First-principles data

Ba3 F3 N1 (P21/m), electron transport by r²SCAN+SOC => thermoelectric power at 900 K and a carrier density of 1e+18 cm⁻³ -635 μV K⁻¹, thermoelectric power at 900 K and a carrier density of 1e+19 cm⁻³ -438 μV K⁻¹, thermoelectric power at 900 K and a carrier density of 1e+20 cm⁻³ -243 μV K⁻¹, thermoelectric power at 900 K and a carrier density of 1e+21 cm⁻³ -93 μV K⁻¹
orthorhombic barium metaniobate (C2221), electron transport by HSE06+SOC => thermoelectric power at 900 K and a carrier density of 1e+18 cm⁻³ -769 μV K⁻¹, thermoelectric power at 900 K and a carrier density of 1e+19 cm⁻³ -571 μV K⁻¹, thermoelectric power at 900 K and a carrier density of 1e+20 cm⁻³ -372 μV K⁻¹, thermoelectric power at 900 K and a carrier density of 1e+21 cm⁻³ -172 μV K⁻¹